First-principles data

Formula  Space group  System  Theory  Formation energy [eV]
Al₄Ni₁₃Pd₂Si  P4/m  V(Al)⁰, at the Al-rich extreme  r2SCAN meta-GGA  3.35
As₂BaIr  Cmcm  V(Ba)⁰, at the Ba-rich extreme  r2SCAN meta-GGA  4.23
Nb₃O₆Y  Cm  V(Nb)⁰, at the Nb-rich extreme  DFT (PBEsol)  3.64
α-PdSn₂  -  V(Pd)⁰, at the Pd-rich extreme  r2SCAN meta-GGA  1.51